First-principles data

Hf3TiRu2 [Amm2] by MACE-MPA-0 (machine-learned potential) -> isotropic aggregate V_S 2.152 km/s, Debye temperature from elastic constants 275.4 K